Q: What does HSE give for C<sub>14</sub>H<sub>14</sub>CuN<sub>4</sub>O<sub>8</sub> (space group P-1)?
A: The maximum absolute site-projected moment within Cu spheres is 0.73 Bohr magnetons.

Task: estimate the HSE result for Ce1 K1 O12 P4 (space group P2<sub>1</sub>).
Answer: maximum absolute site-projected moment within Ce spheres 0.95 Bohr magnetons

Task: estimate the HSE result for guyanaite (chromium oxyhydroxide) (space group Pmn2<sub>1</sub>).
Answer: maximum absolute site-projected moment within Cr spheres 2.44 Bohr magnetons

Q: What does HSE give for Cd1 Cr1 F6 Rb1 (space group Imma)?
A: The maximum absolute site-projected moment within Cr spheres is 2.41 Bohr magnetons.